the gas-phase dissociative ionization e⁻ + ZnEt(OEt) → Zn(OEt)⁺ + C2H5 + 2 e⁻ was studied in PBE0-D3(BJ)//ωB97X-D3(BJ) (remark: not checked against measurements), where its reaction threshold energy from thermochemistry at 0 K equals 10.99 eV.
Within PBE0-D3(BJ)//ωB97X-D3(BJ), the gas-phase dissociative ionization e⁻ + InMe2F → InMe2⁺ + F + 2 e⁻ (remark: not checked against measurements) is found to have a reaction threshold energy from thermochemistry at 0 K of 10.87 eV.
Within ωB97M-V//ωB97X-D3(BJ), the gas-phase dissociative electron attachment e⁻ + RuCl → Ru⁻ + Cl (remark: not checked against measurements; unsure, as CCSD(T) disagrees; includes a large, rough spin-orbit shift; an atom's spin-orbit lowering may be too small) is found to have a reaction threshold energy from thermochemistry at 0 K of 3.00 eV.
O⁻ formation from gaseous CF3NO by electron-induced ion-pair dissociation, leaving a rearranged CF3N⁺ fragment (parent molecule: trifluoronitrosomethane) was studied in r²SCAN-D4//ωB97X-D3(BJ) (remark: not checked against measurements), where its reaction threshold energy from thermochemistry at 0 K equals 14.41 eV.
Within ωB97M-V//ωB97X-D3(BJ), dissociative electron attachment to gas-phase WSCl2 yielding S⁻ and WCl2 (remark: not checked against measurements; a ground state's spin is unsure) is found to have a reaction threshold energy from thermochemistry at 0 K of 3.32 eV.
the gas-phase dissociative electron attachment e⁻ + Ru(MeCp)H → Ru(MeCp)⁻ + H was studied in ωB97M-V//ωB97X-D3(BJ) (remark: not checked against measurements; a ground state's spin is unsure), where its reaction threshold energy from thermochemistry at 0 K equals 2.84 eV.
Within r²SCAN-D4//ωB97X-D3(BJ), the gas-phase dissociative ionization e⁻ + Ni(acac) → Ni⁺ + acac + 2 e⁻ (acac: acetylacetonato) (remark: not checked against measurements) is found to have a reaction threshold energy from thermochemistry at 0 K of 12.40 eV.
the gas-phase dissociative ionization e⁻ + Rh(C5Me5) → Rh + C5Me5⁺ + 2 e⁻ was studied in r²SCAN-D4//ωB97X-D3(BJ) (remark: not checked against measurements; a ground state's spin is unsure; an atom's spin-orbit lowering may be too small), where its reaction threshold energy from thermochemistry at 0 K equals 9.51 eV.